Simulation summary

Within r2SCAN+rVV10, the reaction MoCp2H2 → MoH(C5H5)2* + H* (MoCp2H2 = bis(cyclopentadienyl)dihydridomolybdenum) at a full inhibitor layer of butanethiol (bound by BuSH → C4H9* + S* + ½ H2; 2.7 per nm²) on bare (110) face of tungsten (1.48 nm² cell) (remark: a spectator ligand has slipped on or left its metal; an unconfirmed saddle; the inhibitors move aside, over an unknown barrier) is found to have a reacting Mo-H distance at the transition state of 2.10 Å and a reacting H-W distance at the transition state of 2.22 Å.